Simulation summary

| formula | system | functional | effective number of nearest neighbors of Y | average bond distance of Y to its bonded neighbors [Å] | effective number of nearest neighbors of Hf | average bond distance of Hf to its bonded neighbors [Å] | effective number of nearest neighbors of V | average bond distance of V to its bonded neighbors [Å] |
|---|---|---|---|---|---|---|---|---|
| Y,V-codoped polar orthorhombic HfO2 (Pca2₁) with 3.12% Y and 3.12% V on the cation sites | zero stress, one Hf30YVO64 special quasirandom structure (SQS) | r2SCAN+rVV10 | 6.8 | 2.253 | 6.7 | 2.127 | 4.9 | 1.856 |